Calculated properties

Within DFT (r2SCAN), tetragonal Sr2IrPd3Ge4 [#115] is found to have a CIELAB lightness L* of 82, an a* coordinate in CIELAB color space of 1, a CIELAB b* of 12 and a CIELAB chroma of 12.